Computed values

At the HSE06@PBE level, the (110) tetragonal Ca3BN3 surface (P4/mmm, No. 123) (film thickness 5.1 Å) shows a computed bandgap energy of 1.89 eV.

According to LDA, Ti2GeO6 (C2) has a computed bandgap energy of 3.78 eV.

According to GGA-PBE, an isolated sheet of PtS2 (platinum disulphide) has a computed bandgap energy of 1.77 eV.

At the GGA-PBE level, the (010) surface of La2NiSnO6 (P21/c) (11.6 Å film) shows a computed bandgap energy of 0.84 eV.

At the GLLB-SC level, an isolated sheet of monoclinic WMoS3Se (Cm, No. 8) (1L) shows a computed bandgap energy of 2.23 eV.

At the PBE0@PBE level, the (11-20) trigonal CdZnS2 surface (P3m1, No. 156) (film thickness 3.9 Å) shows a computed bandgap energy of 4.48 eV.

At the PBEsol+D3(BJ) level, the (001) alpha-magnesium dihydride surface (film thickness 18.0 Å) shows a computed bandgap energy of 3.24 eV.

According to GGA-PBE, the (100) rutile titanium(IV) oxide surface (film thickness 4.6 Å) has a computed bandgap energy of 3.14 eV. Experiment gives bulk TiO2 (rutile, P42/mnm) a band gap of 3.0 eV (direct).

According to HSE06@PBE, monoclinic Hf2GeSi3N8 (Pm, No. 6) has a computed bandgap energy of 3.55 eV.

At the GGA-PBEsol level, monoclinic RuPtGeSi (P21, No. 4) shows a computed bandgap energy of 0.00 eV.

At the LDA (VWN) level, the (001) facet of Au (gold) (film thickness 4.1 Å) shows a computed bandgap energy of 0.00 eV. As measured, bulk Au (Fm-3m) has a band gap of 0 eV (a metal, no gap).

According to r²SCAN, the (100) tetragonal In3NAs2 surface (I-4m2, No. 119) (film thickness 8.1 Å) has a computed bandgap energy of 0.00 eV.